When an S atom (bonded to 3 Ru of the surface) of reacted H2S (split into S (on Ru) and 2 × H (on Ru)) on adsorbate-free Ru(0001) (adsorbed at an areal density of 0.99/nm²) is calculated with r2SCAN on r2SCAN+rVV10 geometries (remark: other products may be lower), the Bader charge on S in the ground state is -0.42 e, the Bader atomic charge q(S) in the core-hole final state, hole charge counted is -0.42 e and the adsorbate's uptake of Bader electrons in response to core ionisation (overstates the charge transfer) is 0.99.
We ran r2SCAN on r2SCAN+rVV10 geometries on an S atom (in a molecule with no bond to the surface; bonded to H and C; accepting 2 H bonds from O) of intact adsorbed HexSH on amorphous SiO<sub>2</sub> surface at a coverage of 4.1 OH per nm² (adsorbed at an areal density of 0.69/nm²) (remark: one small patch, and a learned potential made the glass; the surface is metastable, as it has a lower form) and found that its Bader charge on S in the ground state is -0.08 e, its Bader atomic charge q(S) in the core-hole final state, hole charge counted is -0.08 e and its adsorbate's uptake of Bader electrons in response to core ionisation (overstates the charge transfer) is 0.13.
We ran r2SCAN meta-GGA on a vacancy of W in 2H-WS2 (P63/mmc) (2H polytype, at the measured lattice, charge 0) and found that its average Bader charge of 6 S atoms 2.4 Å from the defect center is -0.59 e, its average Bader charge of 6 W atoms 3.2 Å from the defect center is 1.47 e and its average Bader charge of 4 S atoms 3.9 Å from the defect center is -0.68 e.
When an S atom (bonded to H and C) of gaseous methanethiol (MeSH) (isolated gas-phase molecule) is calculated with r2SCAN on r2SCAN+rVV10 geometries, the Bader charge on S in the ground state is 0.07 e and the Bader atomic charge q(S) in the core-hole final state, hole charge counted is 0.06 e.
We ran r2SCAN meta-GGA on interstitial S in NiSi (Pnma) (most stable site, S takes a site of Ni and pushes that atom out, S next to 2 Ni and 4 Si, host Ni displaced off the lattice sites) and found that its net Bader charge of sulfur is -1.33 e and its V<sub>Bader</sub>(S) is 16.7 Å³.
When a S–Ga defect pair (S<sub>O</sub>–Ga<sub>i</sub>) in monoclinic gallia (charge +1, on the Ga site with 6 O at 1.94 to 2.08 Å and the O site with 3 Ga at 1.84 to 1.94 Å, atom: S with 4 Ga at 2.25 to 2.31 Å and 3 O at 2.85 to 2.90 Å, part of the defect) is calculated with r2SCAN meta-GGA, the ground-state Bader charge of S is -1.01 e.
We ran r2SCAN meta-GGA on S on O's site in HfZrO4 (Pc) (polar orthorhombic phase, Hf and Zr in alternate (001) planes, charge +2, on the O site with 2 Hf at 2.04 to 2.13 Å and 1 Zr at 2.17 Å, atom: S with 1 O at 1.70 Å, 2 Hf at 2.40 to 2.45 Å and 2 Zr at 2.55 to 3.07 Å, part of the defect) and found that its ground-state Bader charge of S is -0.09 e.
When S_Al at the (111) intrinsic stacking fault in aluminium (Fm-3m) is calculated with r2SCAN (VASP), the Q<sub>Bader</sub>(S), site nearest the fault plane is -1.8 e, the distance from S on the site closest to the fault plane to its nearest Al neighbor is 2.336 angstrom, the S off-site displacement (site nearest the fault plane) is 0.87 angstrom, the Bader charge on S in the bulk-like region far from the fault is -1.8 e, the shortest S–Al bond length far from the fault is 2.360 angstrom and the off-site shift Δr(S) at a site remote from the fault is 0.64 angstrom.
We ran r2SCAN meta-GGA on diffusion of interstitial S in ruthenium monoaluminide (Pm-3m) (highest-energy transition state of 3D migration, S with 4 Ru and 3 Al neighbors, host Ru off-site) and found that its net Bader charge of sulfur is -1.16 e and its V<sub>Bader</sub>(S) is 14.4 Å³.
When the S-on-Si substitutional defect at the (0001)-plane I3 (T2) SF in elemental silicon (P6<sub>3</sub>/mmc) (defect charge of 0) is calculated with r2SCAN (VASP), the Q<sub>Bader</sub>(S), site nearest the fault plane is -1.1 e, the distance from S on the site closest to the fault plane to its nearest Si neighbor is 2.434 angstrom, the S off-site displacement (site nearest the fault plane) is 0.01 angstrom, the Bader charge on S in the bulk-like region far from the fault is -1.0 e, the shortest S–Si bond length far from the fault is 2.434 angstrom and the off-site shift Δr(S) at a site remote from the fault is 0.01 angstrom.
When S trapped at a vacancy of Ni in NiAl (Pm-3m) (S next to 8 Al and 6 Ni) is calculated with r2SCAN meta-GGA, the net Bader charge of sulfur is -1.77 e and the V<sub>Bader</sub>(S) is 19.7 Å³.
When S_Nb at the (112) CTB in niobium metal (Im-3m) (after in-plane rigid-body translation from the ideal configuration) is calculated with r2SCAN meta-GGA, the Q<sub>Bader</sub>(S), site nearest the fault plane is -1.33 e, the nearest-neighbour distance of S at the site closest to the fault plane is 2.513 angstrom, the Bader charge on S in the bulk-like region far from the fault is -1.31 e, the d<sub>NN</sub>(S) far from the fault is 2.507 angstrom and the relaxation volume far from the fault is -4.1 Å³.